r²SCAN predicts that BaAcAl$_{4}$H in #156 has a formation energy of -0.39 eV per atom. r²SCAN predicts that KZr$_{2}$S$_{2}$ in #166 (ISPIN = 1) has a formation energy of -1.35 eV per atom. r²SCAN gives BaCu$_{4}$Se$_{3}$ in #123 a formation energy of -0.65 eV per atom. r²SCAN gives AgTaS$_{3}$ in #63 a formation energy of -0.80 eV per atom. r²SCAN predicts that PrMg$_{12}$ in #139 has a formation energy of -0.06 eV per atom. r²SCAN gives Sr$_{3}$GaP$_{3}$ in #64 a formation energy of -1.19 eV per atom. r²SCAN predicts that CsLaRh4P4 in P4/mmm, no. 123 has a formation energy of -1.00 eV per atom. r2SCAN+rVV10 gives CuZn$_{2}$AlS$_{4}$ in #62 a formation energy of -0.94 eV per atom. vdW-DF3-opt2 gives La2TeI2 in R-3m a formation energy of -1.52 eV per atom. r²SCAN gives ZrSnW$_{2}$S$_{6}$ in #176 a formation energy of -0.97 eV per atom. r²SCAN gives Sr$_{2}$NBr in #166 a formation energy of -1.52 eV per atom. r²SCAN predicts that ThRhSbN in #129 has a formation energy of -1.29 eV per atom.